## Al2Se2ClBr [Cm]
rSCAN results
remark: doubtful: it includes the strain energy of another functional's geometry
E_f: -1.29 eV atom⁻¹

## GaYLaSi [Amm2]
MACE-MPA-0 (machine-learned potential) results
E_f: -0.72 eV atom⁻¹

## Mn₂CuAs₂O₈ [P-1]
r2SCAN+rVV10 results
remark: doubtful: it includes the strain energy of another functional's geometry
E_f: -1.55 eV atom⁻¹

## ZrO₂ (zirconium oxide) [Pnma]
HSE06 results
remark: doubtful: it includes the strain energy of another functional's geometry
E_f: -3.64 eV atom⁻¹
experiment: ZrO2 (monoclinic, P21/c): formation enthalpy = -3.74 eV/atom (298 K)